First-principles data

At the r²SCAN+rVV10 level, adsorbed HBr on clean RuAl(110) (coverage 1.00 × 10¹⁴ cm⁻², molecular state) (remark: at best metastable, as a reacted form is lower in r2SCAN+rVV10) shows a d_min(Br_ads-Ru_surf) of 2.63 angstrom and a largest Δr(Br–H) upon adsorption of 0.018 angstrom.
According to vdW-DF2, Br(ads) on H-precovered Ru(0001) (fcc-site H, θ_H = 1 ML) (areal density of adsorbates: 0.99 nm⁻²) (remark: a bond of the surface opens) has a d_min(Br_ads-Ru_surf) of 2.76 angstrom.